Simulation summary

[r2SCAN+rVV10] CO on sphalerite-type ZnS(110) with one H2S per top Zn, a third of which are split into SH and H, adsorbed without dissociation, 0.82/nm² (remark: the surface is metastable, as it has a lower form): shortest nonbonded distance from adsorbate C to surface S = 3.49 Å, largest change in C-O bond length on adsorption = 0.000 Å